Computed values

1. O vacancy near the o-Hf0.5Zr0.5O2(100)/a-Al2O3 interface, 1.3 Å into the amorphous Al2O3 from interface 1, at a site bonded to 3 Al: hybrid DFT (HSE06) (remark: one site in one model; a metastable level; includes a wider rearrangement of the stack; not converged with the cell's size; a lower structure may be missing; this method missed its lab check) (+2/+1) charge transition level above the VBM of orthorhombic Hf0.5Zr0.5O2 4.41 eV, adiabatic (+2/+1) trap level below the orthorhombic Hf0.5Zr0.5O2 conduction band 1.16 eV, E_t − E_v (+2/+1), a-Al2O3 4.03 eV, (+2/+1) charge transition level below the CBM of amorphous Al2O3 1.41 eV
2. V_O + S near the interface of o-Hf0.5Zr0.5O2(100) on amorphous SiO2, 0.7 Å into the orthorhombic Hf0.5Zr0.5O2 from interface 1: TASK (remark: one site in one model; the same calculation in HSE06 missed its lab check) (+2/0) charge transition level above the VBM of orthorhombic Hf0.5Zr0.5O2 1.71 eV